First-principles data

Task: estimate the r2SCAN ΔSCF on r2SCAN+rVV10 geometries result for a surface In atom (bonded to 3 P, and to N of the adsorbate; 0.1 Å below the adsorbate-free surface's top heavy atom) beside the adsorbed product of the step NH3 → NH2* + H* (NH3 dissociates at a bond to H) on pristine InP(110) (surface concentration Γ = 0.68 nm⁻²) (remark: its lab check passed, but had no case like this; the product may have lower forms).
Answer: ΔE_B(In 3d5/2) relative to the substrate line -0.35 eV, initial-state component of the In 3d5/2 binding energy shift with respect to the substrate line -0.70 eV and final-state term of ΔE_B(In 3d5/2) relative to the substrate peak 0.35 eV